Calculated properties

compound & symmetry & system & theory & remark & result \\
\hline
amorphous InGaZnO4 of low density (4.75 g/cm³) & - & O atom (bonded to 2 In and 2 Zn; 2.98 Å from the defect) at interstitial H (charge +1; as a hydroxyl; nearest metals In at 2.6 Å, In at 2.6 Å, Zn at 2.8 Å, In at 2.8 Å and Zn at 3.0 Å) & DFT (r2SCAN) & not checked against measurements; a learned potential made the glass; without the cell's charged background, about 0.2 eV higher per unit of positive charge; with the core hole its sign may differ & O 1s BE shift (initial state only) vs. mean O BE of the defect-free film -0.10 eV; ΔE_B(O 1s, initial state) with respect to the same site in the defect-free cell 0.17 eV \\
a parallel bilayer of H-MoTe2 in AbA AbA stacking & - & at -2% biaxial strain, sites lettered from the bottom, anions in capitals & rev-vdW-DF2 & not checked against measurements; sensitive to the choice of valence shells & stacking energy relative to AbA BcB 83.95 meV per unit cell; vertical separation between the closest atomic planes of neighboring layers 4.170 Å \\
reaction H2* → 2 H* on Si-terminated MnP-type RhSi(011) (axes b < a < c) & - & - & RPBE//rev-vdW-DF2 & DFT didn't follow the whole path & activation energy from the adsorbed reactant 0.39 eV; transition-state energy referenced to the vapour-phase reactant 0.40 eV \\
Al in the Σ5 (001) twist grain boundary of BCC Mo & - & 0.99 nm² per solute atom & DFT (PBEsol) & only its sign in r2SCAN was checked against measurements & Rice-Wang change in work of separation per solute atom, solute at its most stable site on either fracture surface (negative if embrittling) -0.99 eV \\
oxidation of the germanium model compound Ge(GeH3)2F–GeH3 at its Ge–Ge bond by the HO2⁻ anion in water & - & stepwise oxidative pathway, 1 M etchant, 3 added explicit waters & PBE0-D3(BJ)/SMD//B3LYP-D4 & this method missed its lab check; the change with temperature is unreliable; ωB97M-V's barriers for Ge and SiGe are far above those from measured etch rates & log10 of the per-bond transition state theory rate in s⁻¹ at 80 °C in 1 M etchant 1.9 \\
gaseous Se(OEt)⁻ & - & singlet, anion of: ethoxoselenium & ωB97X-D3(BJ) & - & vibrational zero-point energy 1.890 eV \\
Sn2RhCa & Cmcm, no. 63 & r2SCAN cell and atomic positions, with b > c > a & LAK + Boltzmann transport with a constant mean free path & the same calculation in r2SCAN missed its lab check & apparent carrier conc. n_Hall at 295 K (from magnitude of avg. R_H) 1.98 ×10²² cm⁻³; μ_H(295 K) per nm of mean free path 1.59 cm²/(V s) \\
CrB-type tungsten monoboride & - & - & LAK & not checked against measurements & product of bulk resistivity and electron mean free path for current along a, with constant mean free path 9.13 ×10⁻¹⁶ Ω m²; resistivity–mean free path product for transport along b, constant-λ approximation 7.65 ×10⁻¹⁶ Ω m²; c-axis ρ₀λ figure of merit in the constant-mean-free-path approximation 5.72 ×10⁻¹⁶ Ω m²; (ρ₀λ)_avg, average over transport directions, constant mean free path 7.23 ×10⁻¹⁶ Ω m² \\